Calculated properties

At the r2SCAN level, Th2Fe2Si2C in C2/m, No. 12 shows a theoretical density of 8.85 g/cc, an energy relative to competing phases of -26 meV atom⁻¹, an E_coh per atom of 5.99 eV/atom and a DOS at E_F of 0.55 per eV per atom. At the r2SCAN level, Y4NiPt3 in Pmm2, No. 25 (spin-unpolarized) shows an average volume per atom of 21.7 Å³/atom.